{"formula": "gaseous Rh(NO)", "case": "name: nitrosylrhodium", "xc": "ωB97M-V//ωB97X-D3(BJ)", "remark": "not checked against measurements", "vertical electron affinity [eV]": 0.65, "adiabatic electron affinity [eV]": 0.74, "anion vertical detachment energy [eV]": 0.78}
{"formula": "gaseous ReI", "case": "name: rhenium monoiodide", "xc": "r2SCAN-D4//ωB97X-D3(BJ)", "remark": "not checked against measurements; a ground state's spin is unsure; probably a little low, as the bonds to iodine come out too short", "vertical electron affinity [eV]": 1.60}
{"formula": "gaseous Mn(EtCp)", "case": "name: (ethylcyclopentadienyl)manganese", "xc": "PBE0-D3(BJ)//ωB97X-D3(BJ)", "remark": "not checked against measurements", "vertical electron affinity [eV]": 0.32, "adiabatic electron affinity [eV]": 0.55, "anion vertical detachment energy [eV]": 1.03}
{"formula": "gaseous CFI", "case": "name: fluoroiodomethylene", "xc": "r2SCAN-D4//ωB97X-D3(BJ)", "remark": "not checked against measurements", "vertical electron affinity [eV]": 1.25, "adiabatic electron affinity [eV]": 1.76, "anion vertical detachment energy [eV]": 2.13}
{"formula": "gaseous Mo(MeCp)(CO)(NO)", "case": "name: carbonyl(methylcyclopentadienyl)(nitrosyl)molybdenum", "xc": "PBE0-D3(BJ)//ωB97X-D3(BJ)", "remark": "not checked against measurements", "vertical electron affinity [eV]": 1.14, "adiabatic electron affinity [eV]": 1.49, "anion vertical detachment energy [eV]": 1.99}
{"formula": "gaseous Ni(OMe)2", "case": "name: dimethoxonickel", "xc": "ωB97M-V//ωB97X-D3(BJ)", "remark": "not checked against measurements", "vertical electron affinity [eV]": 1.12, "adiabatic electron affinity [eV]": 1.55, "anion vertical detachment energy [eV]": 1.83}
{"formula": "gaseous SeHI", "case": "name: hydridoiodoselenium", "xc": "ωB97M-V//ωB97X-D3(BJ)", "remark": "not checked against measurements; probably a little low, as the bonds to iodine come out too short", "vertical electron affinity [eV]": 0.78, "anion vertical detachment energy [eV]": 2.83}
{"formula": "gaseous W(PF3)", "case": "name: (trifluorophosphine)tungsten", "xc": "PBE0-D3(BJ)//ωB97X-D3(BJ)", "remark": "not checked against measurements; a ground state's spin is unsure", "vertical electron affinity [eV]": 1.03, "adiabatic electron affinity [eV]": 1.28}
{"formula": "gaseous CrCl3", "case": "name: chromium trichloride", "xc": "CCSD(T)//ωB97X-D3(BJ)", "remark": "not checked against measurements", "vertical electron affinity [eV]": 3.06, "adiabatic electron affinity [eV]": 3.70, "anion vertical detachment energy [eV]": 4.40}
{"formula": "gaseous ZrO", "case": "name: zirconium monoxide", "xc": "CCSD(T)//ωB97X-D3(BJ)", "remark": "not checked against measurements; a ground state's spin is unsure", "vertical electron affinity [eV]": 1.12, "adiabatic electron affinity [eV]": 1.20}
{"formula": "gaseous SnH2I2", "case": "name: dihydridodiiodotin", "xc": "r2SCAN-D4//ωB97X-D3(BJ)", "remark": "not checked against measurements; probably a little low, as the bonds to iodine come out too short", "vertical electron affinity [eV]": 0.51, "anion vertical detachment energy [eV]": 2.82}
{"formula": "gaseous Co(OH)2", "case": "name: dihydroxocobalt", "xc": "CCSD(T)//ωB97X-D3(BJ)", "remark": "not checked against measurements; spin-contaminated", "vertical electron affinity [eV]": 1.11, "adiabatic electron affinity [eV]": 1.31, "anion vertical detachment energy [eV]": 1.59}
{"formula": "gaseous FeI2(CO)", "case": "name: carbonyldiiodoiron", "xc": "ωB97M-V//ωB97X-D3(BJ)", "remark": "not checked against measurements; probably a little low, as the bonds to iodine come out too short", "vertical electron affinity [eV]": 2.22, "anion vertical detachment energy [eV]": 3.29}
{"formula": "gaseous AlF2I", "case": "name: difluoroiodoaluminium", "xc": "PBE0-D3(BJ)//ωB97X-D3(BJ)", "remark": "not checked against measurements", "vertical electron affinity [eV]": 0.34, "adiabatic electron affinity [eV]": 1.39, "anion vertical detachment energy [eV]": 2.51}